DFT results

Formula, Symmetry, System, Method, Remark, Result
BN, F-43m, C–vacancy defect pair (CB–VB), HSE06 hybrid DFT, v_B(-3) may not be converged, "E_b (Fermi level at the conduction band minimum, positive if bound) 1.08 eV"
Fe6SnSi (iron tin silicide), P4/mmm, -, r2SCAN meta-GGA, -, J_s 1.74 T; electron spin polarisation at ε_F -45 %
LaGeS3, P2_1/c, "(010) face, terminated by half a plane of S over half a plane of S, La, Ge, S, S, Ge, La and 2 S", r2SCAN meta-GGA, -, mean of the two principal surface stresses (tension positive) 0.0 N/m
LaFeRhGe2 (lanthanum iron rhodium germanide), I-4m2, "(101) face, terminated by half a plane of La over Fe and, on the other side, terminated by half a plane of La over Rh", r2SCAN meta-GGA, -, surface energy γ̄ (mean of top and bottom surfaces) 1.46 J m-2; average isotropic surface stress (positive = tensile) 0.6 N/m
Ag3P11 (silver phosphide), Cm, "(20-1) face, terminated by Ag over P, from the bulk band edges", HSE06 hybrid DFT, -, electron affinity 3.80 eV
SrP3 (strontium phosphide), C2/m, -, r²SCAN with HSE06 band edges, -, p-type doping limit above the VBM -0.39 eV; n-type pinning energy below the conduction band minimum -0.30 eV
HfO2 (hafnium oxide), -, "diffusion of Hf-site Zr via Hf vacancies, polar orthorhombic, q = -4", RPA+ on HSE06's orbitals, The r2SCAN search in 96 sites also met a path whose top is at only about 2.3 eV; this method missed its lab check, migration barrier in the (0 1 0) plane 2.92 eV
NbSe1.5S0.5, P63/mmc, random alloy, r²SCAN+rVV10, -, average sphere-integrated spin moment magnitude per Nb atom 0.47 Bohr magnetons
Na3AgO2 (sodium silver oxide), Ibam, "Mg dopant on a Na site (MgNa), site 4a: 0 0 0.25", HSE06 hybrid DFT, -, ε(+/0) − E_v 2.08 eV; E_c − ε(+/0) 0.20 eV
Sr7Zr(BO3)6, R-3, Be dopant on a B site (BeB), r²SCAN with HSE06 band edges, -, emission linewidth at 300 K for electron capture by the 0 charge state 0.77 eV
RuAl0.5Ga0.5, Pm-3m, random substitutional alloy, r2SCAN meta-GGA, -, formation energy from the elements -0.52 eV atom⁻¹
GaO (gallium oxide), P4_12_12, "N dopant on an O site (NO), defect formation energy minimized over growth conditions", r²SCAN with HSE06 band edges, further charges may be stable, formation energy with the Fermi level at midgap 1.63 eV